* Hf3Ti2MoN6 (Pm), -2.4% biaxial strain in the (010) plane: r2SCAN maximum first-shell N–neighbour separation r_max 2.252 Å, perpendicular strain ε⊥ along the (010) normal 1.721 %
* Nb3MoN4 (Pmm2), +1.5% uniaxial strain along [010]: r2SCAN maximum first-shell N–neighbour separation r_max 2.245 Å, mean lateral strain ε_lat -0.301 %
* Hf2TiNbN4 (Pmmm), -1% biaxial strain in the (100) plane: PBEsol maximum first-shell N–neighbour separation r_max 2.249 Å, perpendicular strain ε⊥ along the (100) normal 0.800 %
* Sn3Ge2SiN8 (C2/m), +2% uniaxial strain along [001]: PBEsol maximum first-shell N–neighbour separation r_max 2.156 Å, mean lateral strain ε_lat -0.482 %
* TaNbCN (Pm), -3% uniaxial strain along [100]: r2SCAN maximum first-shell N–neighbour separation r_max 2.137 Å, mean lateral strain ε_lat 0.999 %
* ordered Ge1.5Si1.5N4 (Pm), +1% biaxial strain in the (010) plane: PBEsol maximum first-shell N–neighbour separation r_max 1.882 Å, perpendicular strain ε⊥ along the (010) normal -0.408 %
* AlB3N4 (Amm2), at 1.5 GPa: rVV10 maximum first-shell N–neighbour separation r_max 1.667 Å, volume change -3.713 %
* ZrMo5N6 (C2/m), +0.8% biaxial strain in the (001) plane: r2SCAN maximum first-shell N–neighbour separation r_max 2.288 Å, perpendicular strain ε⊥ along the (001) normal -0.445 %